V_O with added H near the a-Al2O3/a-In3GaZn2O8 interface, 0.4 Å into the amorphous Al2O3 from interface 1 by HISS (remark: one site in one model; one charge is only metastable; the passivant doesn't stay bonded at the defect; includes a wider rearrangement of the stack; its depth differs with its charge; the same calculation in HSE06 missed its lab check) -> ε(+3/+1) − E_VBM, a-In3GaZn2O8 3.66 eV
V_O with added H near the a-HfO2/a-In3GaZn2O8 interface, 0.5 Å into the amorphous In3GaZn2O8 from interface 2 by HSE06 (remark: one site in one model; one charge is only metastable; the glass itself may hold the carrier; the passivant doesn't stay bonded at the defect; includes a wider rearrangement of the stack; this method missed its lab check) -> ε(+3/+1) − E_VBM, a-In3GaZn2O8 2.72 eV